DFT results

formula  symmetry  case  functional  remark  surface energy γ [J/m2]
RuPt(110)  P4/mmm  slab thickness = 7.6 Å  vdW-DF-cx  doubtful: it includes the strain energy of another functional's geometry  2.99
In<sub>2</sub>Ga<sub>2</sub>BAs<sub>5</sub>(010)  Cm  slab thickness = 5.9 Å  DFT (PBEsol)  -  0.59
BaIrSnGe(100)  P4/nmm  slab thickness = 8.4 Å  DFT (LDA)  doubtful: it includes the strain energy of another functional's geometry  0.81
Zr<sub>2</sub>Pt<sub>3</sub>Si<sub>4</sub>(110)  Cmce  slab thickness = 5.1 Å  DFT (LDA)  doubtful: it includes the strain energy of another functional's geometry  1.91
Mg<sub>4</sub>Sc<sub>3</sub>Ag(110)  P4/mmm  slab thickness = 4.9 Å  HISS  doubtful: it includes the strain energy of another functional's geometry  1.04
caesium hexachloroosmate(111)  Fm-3m  slab thickness = 11.7 Å  MACE-MPA-0 (machine-learned potential)  -  0.08
CrV2MoN4  P3m1  (11-20) surface, 4.1 Å film  DFT (PBEsol)  -  3.01
LaCuZnGa<sub>2</sub>(100)  I-4m2  slab thickness = 4.3 Å  DFT (LDA)  doubtful: it includes the strain energy of another functional's geometry  1.43
LiCl  F-43m  (110) surface, 7.7 Å film  hybrid DFT (HSE06)  -  0.22
Cd5ZnO6  C2/m  (010) surface, 14.7 Å film  optPBE-vdW  doubtful: it includes the strain energy of another functional's geometry  1.22
CsHgFCl<sub>2</sub>(010)  P2<sub>1</sub>/m  slab thickness = 11.2 Å  DFT (PBEsol)  -  0.15
ordered AlP<sub>0.5</sub>As<sub>0.5</sub>(110)  I-42d  slab thickness = 5.9 Å  MACE-MPA-0 (machine-learned potential)  -  0.74
ZrTi3C2S2  P3m1  (11-20) surface, 4.8 Å film  DFT (r2SCAN)  -  2.25
MgHfSn2  R-3m  (10-10) surface, 4.8 Å film  DFT (r2SCAN)  -  0.78
RhPtCu<sub>2</sub>(11-20)  R3m  slab thickness = 5.3 Å  DFT (PBEsol)  -  2.29
KAs(001)  P2<sub>1</sub>2<sub>1</sub>2<sub>1</sub>  slab thickness = 5.8 Å  DFT (PBEsol)  -  0.22
LaRhPtAl<sub>2</sub>(100)  P4/nmm  slab thickness = 6.5 Å  DFT (r2SCAN)  -  1.49
Ca2Pd6Sb  C2/m  (100) surface, 19.0 Å film  r2SCAN+rVV10  -  1.40
ordered Hg<sub>0.75</sub>Zn<sub>0.25</sub>S(010)  Cm  slab thickness = 10.1 Å  SCAN+rVV10  doubtful: it includes the strain energy of another functional's geometry  0.37
Rb4SSe  R-3m  (11-20) surface, 11.0 Å film  hybrid DFT (HSE06)  -  0.22
Zr<sub>3</sub>FeN(110)  Cmcm  slab thickness = 6.2 Å  PET-OMat-S (machine-learned potential)  -  1.68
Mg<sub>3</sub>Sc<sub>4</sub>Rh(110)  P4/mmm  slab thickness = 11.5 Å  r2SCAN+D3(BJ)-ATM  doubtful: it includes the strain energy of another functional's geometry  1.30
Ni<sub>4</sub>InSn<sub>6</sub>(001)  I-42m  slab thickness = 14.1 Å  hybrid DFT (HSE06)  doubtful: it includes the strain energy of another functional's geometry  0.54
Ca<sub>3</sub>VN<sub>3</sub>(001)  Cmcm  slab thickness = 5.0 Å  r2SCAN+D3(BJ)  -  1.07
Ti<sub>2</sub>Nb<sub>3</sub>N<sub>5</sub>(001)  C2/m  slab thickness = 19.4 Å  r2SCAN+D3(BJ)-ATM  -  2.19
Ga2Sn2Bi  I4/mmm  (101) surface, 11.2 Å film  DFT (PBEsol)  -  0.51
Ni<sub>3</sub>CuAl<sub>3</sub>(11-20)  R3m  slab thickness = 6.7 Å  DFT (LDA)  doubtful: it includes the strain energy of another functional's geometry  1.63
MgYPd<sub>4</sub>Sn<sub>2</sub>(11-20)  R-3m  slab thickness = 4.6 Å  DFT (r2SCAN)  -  0.97
LaNi<sub>3</sub>Zn<sub>2</sub>(110)  Cmcm  slab thickness = 12.2 Å  MACE-MPA-0 (machine-learned potential)  -  1.12
CrIr2  Cmcm  (001) surface, 8.5 Å film  HSE12  doubtful: it includes the strain energy of another functional's geometry  2.94
ZrTa<sub>3</sub>Al<sub>2</sub>C<sub>2</sub>(11-20)  P3m1  slab thickness = 7.8 Å  hybrid DFT (HSE06)  doubtful: it includes the strain energy of another functional's geometry  2.79
BaCdOS(11-20)  P6<sub>3</sub>mc  slab thickness = 4.2 Å  HISS  doubtful: it includes the strain energy of another functional's geometry  0.51